Calculated properties

Crystal; Symmetry; System; Theory; Remark; Result
ordered Ge0.4Si0.6; Cm, no. 8; -3% biaxial strain in the (010) plane; GFN1-xTB (tight binding); -; "strain energy 20.05 meV/atom; average of the two in-plane principal stresses (tension taken as positive) -4.565 GPa"
2H-MnBaO3; P63/mmc, no. 194; -0.75% biaxial strain in the (0001) plane; MACE-MPA-0 (machine-learned potential); -; "strain energy 1.085 meV/atom; average of the two in-plane principal stresses (tension taken as positive) -1.637 GPa"
SnCuAg2; Pmm2, no. 25; -1% biaxial strain in the (001) plane; DFT (LDA); -; "strain energy 1.726 meV/atom; average of the two in-plane principal stresses (tension taken as positive) -1.580 GPa"
ordered W0.5Mo0.5Se2; P-3m1, no. 164; -1.5% uniaxial strain along [11-20], other dimensions held; GFN1-xTB (tight binding); -; "strain energy 2.153 meV/atom; stress along the uniaxial loading direction (positive for tension) -2.442 GPa"
NaCuO; I4/mmm; +3% uniaxial strain along [100], other dimensions held; CHGNet 0.3.0+D3(BJ) (machine-learned potential); -; "strain energy 3.000 meV/atom; stress along the uniaxial loading direction (positive for tension) 2.061 GPa"
B2NAs; P-4m2, no. 115; +0.5% biaxial strain in the (110) plane; rSCAN; -; "strain energy 0.648 meV/atom; average of the two in-plane principal stresses (tension taken as positive) 2.389 GPa"
ZnHgPb6Se8; P2/m, no. 10; +1.2% biaxial strain in the (001) plane; MACE-MPA-0 (machine-learned potential); -; "strain energy 1.051 meV/atom; average of the two in-plane principal stresses (tension taken as positive) 0.464 GPa"
GaIn3Se3S; P3m1, no. 156; -1.5% biaxial strain in the (0001) plane; PBE+D3(BJ); -; "strain energy 3.895 meV/atom; average of the two in-plane principal stresses (tension taken as positive) -1.399 GPa"
Na2PtO2; Immm; +1.2% biaxial strain in the (001) plane; DFT (LDA); -; "strain energy 2.322 meV/atom; average of the two in-plane principal stresses (tension taken as positive) 2.391 GPa"
Ba2HfRuO6; Fm-3m; +0.75% uniaxial strain along [001]; MACE-MPA-0 (machine-learned potential); -; "strain energy 0.561 meV/atom; stress along the uniaxial loading direction (positive for tension) 1.685 GPa"
Ni2Pt4Ge3; Amm2, no. 38; +1% uniaxial strain along [001]; PET-OMat-S (machine-learned potential); doubtful: it relaxed to a cell whose proportions differ from the given one's by over 8%; "strain energy 0.239 meV/atom; stress along the uniaxial loading direction (positive for tension) 0.563 GPa"
Ta3VO8; P2/m; +2% biaxial strain in the (001) plane; DFT (PBE); doubtful; strain energy 6.653 meV/atom
ordered Sn0.5Si0.5O2; P2, no. 3; -1.5% uniaxial strain along [100]; MACE-MPA-0 (machine-learned potential); -; "strain energy 0.703 meV/atom; stress along the uniaxial loading direction (positive for tension) -1.011 GPa"
V5CN4; R-3m, no. 166; +2% biaxial strain in the (11-20) plane; GFN1-xTB (tight binding); -; "strain energy 6.746 meV/atom; average of the two in-plane principal stresses (tension taken as positive) 5.364 GPa"
NbTaLi2S6; R3, no. 146; +1% biaxial strain in the (0001) plane; PET-OMat-S (machine-learned potential); -; "strain energy 1.006 meV/atom; average of the two in-plane principal stresses (tension taken as positive) 0.884 GPa"
Zr2N2O; P1, no. 1; -4.5% uniaxial strain along [001], other dimensions held; DFT (PBE); -; "strain energy 22.04 meV/atom; stress along the uniaxial loading direction (positive for tension) -12.02 GPa"